## Al1 N2 Sc1 (P3m1), -0.75% uniaxial strain along [11-20]
G0W0+BSE results
binding energy of the first direct exciton: 0.319 eV
lowest bright exciton energy: 4.134 eV
n(589 nm) with excitonic effects: 2.515

## C1 F1 La1 O3 (P-62m)
HSE06+BSE results
remark: doubtful
binding energy of the first direct exciton: 1.601 eV
lowest bright exciton energy: 5.548 eV
n(589 nm) with excitonic effects: 1.783